Simulation summary

r2SCAN meta-GGA run on IrAl (CsCl prototype), Σ5 (310)[001] symmetric tilt GB, S on Ir site, Γ = 1/0.85 atoms/nm² (remark: not checked against measurements; the solute relaxes over 1 Å off that site) finished: segregation energy at the most stable site, relative to a substitutional site in bulk IrAl (negative = favorable segregation) = -1.89 eV